First-principles data

Crystal; Symmetry; System; Method; Remark; Result
CdHgTe2; R3m; (11-20) surface, 7.1 Å film; rSCAN; doubtful: it includes the strain energy of another functional's geometry; surface energy per unit area 0.22 J m⁻²
(001) NiFe surface; Pmma; 8.6-Å-thick slab; DFT (PBEsol); -; E_vac − EF 4.63 eV